chromium niobium sulfide CrNbS₄ (P6̄m2), neutral missing sulfur atom (next to 3 Cr), 24 atoms/cell; optB88-vdW; DOS within ~0.4 eV of EF 0.617 states/eV per atom; spin polarisation in the vicinity of the Fermi level 27.77 %; net μ_spin per cell 7.777 μB; largest local magnetic moment (spin contribution) 2.059 μB
Hf₂InC MAX phase; LDA; DOS within ~0.4 eV of EF 0.276 states/eV per atom